Calculated properties

1. NaCuC2 [P4/mmm, #123], +1% axial strain in the [100] direction: r²SCAN calculated energy gap 1.1 eV
2. Cu2TlAlSe4 [I-4]: HSE06 calculated energy gap 0.8 eV
3. TiAl3Co4 [Im-3m, #229]: r²SCAN calculated energy gap 0.0 eV
4. V5Ni [Cmmm, #65], same cell size and shape as V5Pt: LDA calculated energy gap 0.0 eV
5. Hf2VIrO8 [Cmm2], on the lattice of Hf2NbIrO8: r²SCAN calculated energy gap 0.4 eV
6. In3Ga2Al2P7 [I-4m2, #119]: LDA calculated energy gap 1.1 eV
7. In3Ga2AlP6 [P-4m2, #115], same cell size and shape as In3Ga2AlAs6: PBEsol calculated energy gap 0.5 eV
8. BeZn3Se4 [Pm, #6]: r²SCAN+D3(BJ)-ATM calculated energy gap 2.4 eV
9. Nb2V3Al [R-3m, #166], +2.4% biaxial (11-20) strain at constant perpendicular cell length: r²SCAN+SOC calculated energy gap 0.0 eV
10. Sc2SiGe [Amm2, #38], applied [010]–[001] shear of +1.12%: HSE06 calculated energy gap 0.0 eV
11. In5Ga2P5As2 [R3m, #160]: evGW0@r²SCAN calculated energy gap 1.0 eV
12. Ra2Mg4Se3S3 [C2, #5]: SCAN calculated energy gap 2.4 eV
13. LaZr3 [P-6m2]: mBEEF calculated energy gap 0.0 eV
14. PdAl2 [Fm-3m, #225], +3.6% biaxial (001) strain at constant perpendicular cell length: PBEsol calculated energy gap 0.0 eV
15. CsCdP [P-6m2, #187]: WC calculated energy gap 0.3 eV
16. NaLiSe [F-43m]: sX-LDA calculated energy gap 3.0 eV